Calculated properties

| Compound | Case | Functional | Remark | Impurity segregation energy at its preferred segregation site, relative to its preferred site in bulk molybdenum (negative if bound) [eV] |
|---|---|---|---|---|
| Ni at the Σ3 (111) symmetric tilt boundary about [1-10] in bcc Mo | solute coverage 1.45 atoms/nm² | GGA-PBEsol | the same calculation in r2SCAN missed its lab check | -1.49 |